DFT-PBEsol gives RuCuAl2 (Cmmm) a Θ<sub>D</sub> (elastic) of 503.6 K.